Computed values

At the the study of adsorption in HSE06+D4 (starting from r²SCAN's structures) level, the MoO6Sr2Zn(112) surface (I4/m) shows an OH adsorption energy (HSE06+D4) of 0.46 eV. According to the study of adsorption in HSE06+D4 (starting from r²SCAN's structures), the Al2B2BaO7(0001) surface (R32) (remark: at this coverage) has an OH adsorption energy (HSE06+D4) of 2.41 eV.